Calculated properties

compound  symmetry  method  mean atomic volume [Å³/atom]
HfZrSnS₆  R3, rhombohedral  SevenNet-l3i5+D3(BJ) (machine-learned potential)  22
RbLi₂AcSb₂  C2/m, monoclinic  r2SCAN  32